{"compound": "Sc9B3InSn2", "space_group": "P-3m1, #164", "method": "TPSS", "remark": "doubtful: it includes the strain energy of another functional's geometry", "ΔH_mix relative to Sc3BIn (Pm-3m) and Sc3BSn (Pm-3m) [meV/atom]": -5.362}